gaseous CoHF (name: fluorohydridocobalt) was studied in ωB97M-V//ωB97X-D3(BJ) (remark: not checked against measurements; spin-contaminated), where its adiabatic ionisation energy equals 10.51 eV.

C on Si's site next to a vacancy of Si in diamond cubic Si (space group Fd-3m) (charge -1, Cs symmetry) was studied in HSE06 at r²SCAN's lattice, where its average C–Si bond length (3 bonds of the defect C, 64-site supercell, single k-point) equals 1.868 angstrom.

An In atom (bonded to 5 O; 2.60 Å from the defect) at an O vacancy holding two H (charge +2; as one H on metal and a hydroxyl; the missing O was bonded to 3 In and 1 Zn; nearest metals Zn at 1.9 Å, In at 2.2 Å, In at 2.2 Å, In at 2.7 Å and Zn at 3.3 Å) in amorphous indium zinc oxide with an atomic In:Zn ratio of 1:1 was studied in HSE06 on r²SCAN geometries (remark: such values missed their lab check, which had only other elements; a learned potential made the glass; the structure isn't a minimum in HSE06), where its ¹¹⁵In C_Q equals -160 MHz.

Within r2SCAN, interstitial Au in monoclinic HfO2 (space group P21/c) (net spin 1 μB at charge 0 and 0 μB at charge -1) (remark: one charge is never the lowest (negative U); one vibration describes it poorly; the host also self-traps holes; such barriers missed their lab check, and real ones can be far lower) is found to have a classical hole trapping barrier from configuration-coordinate potential energy curves, defect charge -1 before capture of 0.79 eV and a Marcus barrier for valence-band hole capture by the -1 charge state of 0.37 eV.

Within CCSD(T)//ωB97X-D3(BJ), the gas-phase ion-pair formation e⁻ + BMe2(NMe2) → BMe(NMe2)⁺ + CH3⁻ + e⁻ (remark: not checked against measurements) is found to have a thermodynamic threshold (T = 0 K) of 9.97 eV.

Mn on Al's site in TiAl3 (space group I4/mmm) (the lowest of the inequivalent sites) was studied in optB86b-vdW on r²SCAN geometries (remark: not checked against measurements), where its heat of solution of manganese (references: bulk Mn and bulk Al) equals 1.07 eV.

Within rev-vdW-DF2, the reaction CH3NC(CH3)NC* → CH2NC(CH3)NC* + H* on Rh(111) (remark: this method missed its lab check) is found to have an intrinsic activation energy of the surface step, from the adsorbed reactant of 0.53 eV.

cyclo[CH2CH2CH2CH2CH] adsorbed on Mo(110) was studied in r²SCAN+rVV10//rev-vdW-DF2 (remark: the same calculation in rev-vdW-DF2 missed its lab check), where its formation energy ΔE_f with respect to gaseous CH4 and H2 equals 3.21 eV.

SiH2Cl2 on 4H-polytype SiC(0001) whose top Si atoms each carry one H (coverage 1.02 per nm², intact) was studied in RPBE-D3//r²SCAN+rVV10 (remark: not checked against measurements), where its ΔE_ads (negative means binding) equals -0.26 eV.

Within PBEsol ΔSCF on r²SCAN+rVV10 geometries, a C atom (in C12H33HfN4; bonded to 3 H and N; 2.3 Å above the adsorbate-free surface's top heavy atom; one of 2 alike) of reacted Hf(NEtMe)4 (turned into C12H33HfN4 (with H from the slab, on O)) on α-quartz SiO2(0001) with a geminal silanol density of 9.7 nm⁻² (coverage 0.70 per nm²) (remark: its lab check passed, but had no case like this; other products may be lower) is found to have a C 1s binding energy (referenced to the vacuum level of the adsorbate-free surface, calibrated to one measured line) of 290.75 eV.

The etch step *NH + HF(g) → F (on 1 Si) + *NH-H (HF splitting its H-F bond; once the site has reacted with 1 HF) on bare β-Si3N4(0001) slab (1.50 nm² cell) was studied in r²SCAN+rVV10 (remark: the surface is metastable, as it has a lower form), where its equilibrium length of the product's new N-H bond equals 1.03 angstrom.

the reaction Si2Cl6* → SiCl2SiCl3* + Cl* on Si-terminated CoSi2(111) precovered with 2.7 Co per nm² (1.12 nm² cell) was studied in rev-vdW-DF2 (remark: this method missed its lab check on clean surfaces' barriers; an adsorbate has partly split; DFT didn't follow the whole path; the saddle is mainly another motion than the bond's breaking), where its reverse activation barrier from the separately adsorbed products equals 1.72 eV.

the gas-phase reaction Ir(allyl)(chd) → Ir(allyl) + chd (chd: 1,3-cyclohexadiene) was studied in a collision-limit estimate on ωB97M(2)//PBE0-D3(BJ) (remark: not checked against measurements), where its upper limit of log10 k∞ (k∞ in s⁻¹) at 200 °C equals -18.4, its upper limit of log10 k∞ (k∞ in s⁻¹) at 300 °C equals -11.8 and its upper limit of log10 k∞ (k∞ in s⁻¹) at 400 °C equals -7.1.

Within harmonic transition-state theory on rev-vdW-DF2, the reaction Al(C2H5)3* → Al(C2H5)2* + C2H5* on Al-terminated θ-CuAl2(001) precovered with 21.9 Cu per nm² (1.46 nm² cell) (remark: this method missed its lab check on clean surfaces' barriers; the layer has a lower arrangement that the search missed; the surface itself rearranges; counts from the reactant's rearranged layer; the layer is metastable; may be too fast, as any rise to the separated fragments isn't counted) is found to have a log10 of the reactive uptake coefficient per gas-surface collision at T = 300 °C of 0.0.

Within DD-r²SCAN, the C(O)-Cl(O) complex in beta-gallium(III) oxide (in its lowest form at each charge) (remark: its two charges lie on unlike sites or axes; not checked against measurements) is found to have a transition level (+/-) above E_v of 3.95 eV, a shift per unit pressure of the (+1/-1) defect level measured from the valence band edge, E_T − E_V of 13 meV/GPa and a ∂(E_CBM − ε(+1/-1))/∂P of 31 meV/GPa.

Within r²SCAN+rVV10, the reaction BH* → B* + H* (decomposition of an adsorbed fragment; the group's H moves to a surface Ge atom that is three or more bonds from its site) bridging neighbouring atoms of two dimers in one row (Ge and Ge) on Si(001) 2×1 surface with the first layer replaced by Ge, without co-adsorbates (2.36 nm² cell) (remark: this method missed its lab check on barriers; a lower path may exist; a spin crossing wasn't calculated; a state with two lone dangling bonds may have a lower, spin-polarized form; its electronic state is in doubt; the reference surface relaxed to a lower form; the surface rearranged as it relaxed) is found to have an E_a,rev of 1.39 eV.